the gas-phase dissociative electron attachment e⁻ + OsOF2 → OsF2⁻ + O / CCSD(T)//ωB97X-D3(BJ) (remark: not checked against measurements; some of this molecule's thresholds have a large triples correction) / thermodynamic threshold (T = 0 K) 3.18 eV
2H-MoS2 (space group P63/mmc), Pd on Mo's site / DD-RSH-CAM (remark: a less sure level; less sure for a partly filled d or f shell; a lower state may be missing) / (0/1-) CTL above the VBM 0.55 eV / (0/1-) CTL below the CBM 0.92 eV
Ge(100)-(2×1):H with one H bonded to each Ge of every dimer, band of the antisymmetric Hf-N stretch of N bonded to two C and Hf (mixed with the rock of CH3 bonded to N; one mode per cell) at the reacting site after the step Ge-H* + Hf(NEtMe)4 → Ge-Hf(NEtMe)3* + HNEtMe, 1.3 nm² per periodic cell / r2SCAN+rVV10 (remark: the product may have lower forms) / mean length of the bonds involved in the stretch 2.006 Å / interatomic force constant along the bond axis, from the Cartesian Hessian 19.9 eV/Å² / portion of the band attributable to the stated motion 41 %
wurtzite aluminum nitride, V$_{N}$ center, charge +2, spin 1/2, about C3v symmetry, nucleus: Al with 3 N at 1.82 Å, 3.66 Å from the atom with the most spin / DD-PBE0 on HSE06 geometries (remark: the isotropic part lacks core polarization) / ²⁷Al Fermi contact coupling A$_{iso}$ -8.35 MHz / ²⁷Al anisotropic hyperfine constant b (A∥ = a + 2b) 2.59 MHz
B substituting for Si together with added H near the amorphous SiO$_2$/amorphous InGaZnO$_4$ interface (structural model 2), z = 3.0 Å into amorphous SiO$_2$, with z = 0 at interface 1 / HSE06 (remark: one site in one model; one charge is only metastable; this method missed its lab check) / Fermi level above the amorphous InGaZnO$_4$ VBM at which charge states +1 and 0 have equal formation energy -1.03 eV
dipolar dissociation (DD) channel e⁻ + ZrF(OH) → [OH]⁻ + [ZrF]⁺ + e⁻ (gas phase) / CCSD(T)//ωB97X-D3(BJ) (remark: not checked against measurements; a ground state's spin is unsure) / thermodynamic threshold (T = 0 K) 10.51 eV
amorphous Ta$_4$N with one added Rh atom, seeded in the largest open-volume sites and relaxed, site-averaged / r2SCAN (remark: this method missed its lab check; a learned potential made the glass; single hops understate the barrier to diffusion) / single-hop diffusion barrier, easiest hop 2.28 eV / solution energy at the saddle point of the lowest-barrier hop, relative to bulk Rh 1.13 eV
the aqueous conversion of [Cu(C4H4NO2)(H2O)] (linear, singlet, ligand bound by 1 amide N) to [Cu(C4H4NO2)(H2O)2] (T-shaped, singlet, ligand bound by 1 amide N), balanced by liquid water; ligand, in any protonation state: succinimidate / LC-ωPBE-D3(BJ)/SMD//B3LYP-D4 with no outer waters (remark: not checked against measurements) / standard Gibbs energy change at 25 °C 7.4 kJ mol⁻¹